Computed values

Q: What does MACE-MPA-0 (machine-learned potential) give for PdIrBaO6 (#149) (-2.4% (0001) biaxial strain, out-of-plane dimension fixed)?
A: The lowest optical phonon at the zone centre (negative if imaginary) is 89.36 cm⁻¹.

Task: estimate the HSE result for Li3Cs3P2 (#166) (at the lattice parameters of Cs3Li3As2).
Answer: lowest optical phonon at the zone centre (negative if imaginary) 27.21 cm⁻¹